DFT results

With RPBE//rev-vdW-DF2, we obtain for SiIN(CH3)2* → N(CH3)2* + SiI* on Si-terminated C54-TiSi2(111) an intrinsic activation energy of the surface step, from the adsorbed reactant of 0.55 eV.

With RPBE//rev-vdW-DF2, we obtain for ring opening of adsorbed cyclo[CCCH2CH2CHCCH2CH] to CCH2CH2CHCCH2CHC* on Ir(211) an intrinsic activation energy of the surface step, from the adsorbed reactant of 0.87 eV.

With RPBE//rev-vdW-DF2, we obtain for the dissociation of adsorbed NH2N into adsorbed NH2 and N on Ru(10-15) an intrinsic activation energy of the surface step, from the adsorbed reactant of 0.23 eV.

Calculations on the reaction CH2CHCH* → CHCHCH* + H* on Hf/N-terminated HfN(100) with r2SCAN+rVV10//rev-vdW-DF2 (remark: the same calculation in rev-vdW-DF2 missed its lab check; the program warned about an electronic state) yield an intrinsic activation energy of the surface step, from the adsorbed reactant of 0.90 eV.

With optB88-vdW//rev-vdW-DF2, we obtain for the elementary step TaBr4* + * → TaBr3* + Br* on TaSi2(10-12) with Si termination (remark: the same calculation in rev-vdW-DF2 missed its lab check) an intrinsic activation energy of the surface step, from the adsorbed reactant of 0.02 eV.

Calculations on the surface dissociation step CNH2* + * → CNH* + H* on Al/Ni-terminated NiAl(110) with optB88-vdW//rev-vdW-DF2 (remark: the same calculation in rev-vdW-DF2 missed its lab check) yield an intrinsic activation energy of the surface step, from the adsorbed reactant of 1.28 eV.

Calculations on the surface reaction CH2CH_ads → CH2_ads + CH_ads on RuAl(100), Al termination with RPBE//rev-vdW-DF2 yield an intrinsic activation energy of the surface step, from the adsorbed reactant of 2.23 eV.

With rev-vdW-DF2, we obtain for the SiCl(a) → Cl(a) + Si(a) dissociation step on the W(110) facet (remark: this method missed its lab check; the saddle is mainly another motion than the bond's breaking) an intrinsic activation energy of the surface step, from the adsorbed reactant of 0.40 eV.

Calculations on the reaction SiN(C(CH3)(NCH(CH3)2))(CH(CH3)2)* → iPr-amd* + Si* on Co(0001) (iPr-amd: N,N'-diisopropylacetamidinate) with rev-vdW-DF2 (remark: this method missed its lab check; the barrier may be far too high, as the path may not begin at the reactant's lowest pose) yield an intrinsic activation energy of the surface step, from the adsorbed reactant of 0.54 eV.

With rev-vdW-DF2, we obtain for the dissociation of adsorbed HCl into adsorbed Cl and H on Si-terminated Mo5Si3(110) (remark: this method missed its lab check) an intrinsic activation energy of the surface step, from the adsorbed reactant of 0.08 eV and an Ea,app (from the gas-phase reactant) of -0.16 eV.

With r2SCAN+rVV10//rev-vdW-DF2, we obtain for CCHC(O)CHCC(ads) → CCHC(O)CHC(ads) + C(ads) on Rh(211) (remark: the same calculation in rev-vdW-DF2 missed its lab check; the slab's lower magnetic state isn't used) an intrinsic activation energy of the surface step, from the adsorbed reactant of 1.09 eV.

Calculations on the reaction CH3CH* → CH3* + CH* on Al/Sc-terminated Al3Sc(111) with rev-vdW-DF2 (remark: this method missed its lab check) yield an intrinsic activation energy of the surface step, from the adsorbed reactant of 1.86 eV.

With optB88-vdW//rev-vdW-DF2, we obtain for hydrogen transfer from adsorbed CH3CC to the N-terminated ε-TaN(10-11) surface to form adsorbed CH2CC (remark: the same calculation in rev-vdW-DF2 missed its lab check) an intrinsic activation energy of the surface step, from the adsorbed reactant of 0.53 eV.

Calculations on the surface reaction Al(C2H5)F2* → Al(C2H5)F* + F* on the Al-terminated γ-TiAl(110) surface with optB88-vdW//rev-vdW-DF2 (remark: the same calculation in rev-vdW-DF2 missed its lab check) yield an intrinsic activation energy of the surface step, from the adsorbed reactant of 0.61 eV and an Ea,app (from the gas-phase reactant) of -1.40 eV.

With r2SCAN+rVV10//rev-vdW-DF2, we obtain for the reaction SiH2* → SiH* + H* on Si-terminated Mo3Si(110) (remark: the same calculation in rev-vdW-DF2 missed its lab check; the top lies below the separated reactants or products) an intrinsic activation energy of the surface step, from the adsorbed reactant of 0.16 eV.

With optB88-vdW//rev-vdW-DF2, we obtain for the elementary step SiH2* + * → SiH* + H* on NiSi2(111) with Si termination (remark: the same calculation in rev-vdW-DF2 missed its lab check) an intrinsic activation energy of the surface step, from the adsorbed reactant of 0.42 eV.

Calculations on the dissociation of adsorbed SiH(CH3)3 into adsorbed Si(CH3)3 and H on Mo(110) with RPBE//rev-vdW-DF2 (remark: the path may rise further; it probably has a faster way to split; only an estimate, as no saddle converged; the reactant is unbound in this method, so this means little) yield an intrinsic activation energy of the surface step, from the adsorbed reactant of 0.32 eV.

Calculations on the surface dissociation step CH3CH2CH2CH2* + * → CH3CH2CH2CH* + H* on Ni/Si-terminated NiSi(111) with r2SCAN+rVV10//rev-vdW-DF2 (remark: the same calculation in rev-vdW-DF2 missed its lab check; the barrier may be too low, as DFT didn't follow the whole path) yield an intrinsic activation energy of the surface step, from the adsorbed reactant of 1.39 eV.

With rev-vdW-DF2, we obtain for the reaction CH3NH* → CH2NH* + H* on Si-terminated tetragonal WSi2(112) (remark: this method missed its lab check) an intrinsic activation energy of the surface step, from the adsorbed reactant of 1.22 eV.

Calculations on the reaction CH2CCH* → CH2CC* + H* on Mo/N-terminated β-Mo2N(001) with RPBE//rev-vdW-DF2 (remark: the program warned about an electronic state) yield an intrinsic activation energy of the surface step, from the adsorbed reactant of 0.28 eV.

Calculations on Ir(CH2CHCH2)2* decomposition to Ir(CH2CHCH2)* + CH2CHCH2* on an Si-terminated IrSi(011) slab with axes labelled so that b < a < c with optB88-vdW//rev-vdW-DF2 (remark: the same calculation in rev-vdW-DF2 missed its lab check; the barrier may be too low, as DFT didn't follow the whole path) yield an intrinsic activation energy of the surface step, from the adsorbed reactant of 0.31 eV.

With rev-vdW-DF2, we obtain for the surface dissociation step CH3N(CH)CH3* + * → CH3N(C)CH3* + H* on Al/Rh-terminated RhAl(110) (remark: this method missed its lab check) an intrinsic activation energy of the surface step, from the adsorbed reactant of 0.45 eV.

Calculations on the dissociation of adsorbed HCO into adsorbed CH and O on Pt(111) with r2SCAN+rVV10//rev-vdW-DF2 (remark: the same calculation in rev-vdW-DF2 missed its lab check) yield an intrinsic activation energy of the surface step, from the adsorbed reactant of 1.89 eV.

Calculations on the dissociation of adsorbed C2H5 into adsorbed C2H4 and H on Ni(111) with rev-vdW-DF2 (remark: this method missed its lab check) yield an intrinsic activation energy of the surface step, from the adsorbed reactant of 0.23 eV.